First-principles data

crystal  case  functional  B-Cl bond distance (bond that forms during the reaction) [Å]  B-Cl Mayer bond order (bond formed by the reaction)
product-side complex on the gas-phase ligand-exchange pathway from VCl₄ + BH₃ to VHCl₃ + BH₂Cl  spin-1/2 state  ωB97X-D3(BJ)  1.84  1.00